Simulation summary

According to WC, MnRhTe (F-43m) has a density of states within about 0.2 eV of the Fermi energy of 0.411 states/eV per atom, an average Fermi velocity of 5.051 10⁵ m/s, a DOS spin polarization near EF of 90.48 % and a highest spin moment of any atom of 3.800 Bohr magnetons.

At the PET-MAD-S 1.6 (machine-learned potential) level, ScAgCrWO8 (I-4m2) shows a volume of 13.1 Å³/atom.